{"compound": "amorphous SiO2 surface with 4.1 OH groups per nm²", "system": "band of the Si-O stretch of OH bonded to Si (mixed with the motion of the slab's own bonds; the lower in wavenumber of 2 such; one mode per cell) at the reacting site before the step O-H* + O-MoOCl3* → (O)2MoOCl2* + HCl (earlier: MoOCl4 binds at O-H and loses Cl as HCl), lateral cell size 1.5 nm²", "method": "DFT (PBEsol)", "remark": "one small patch, and a learned potential made the glass", "⟨d⟩ of the stretching bonds [Å]": 1.631}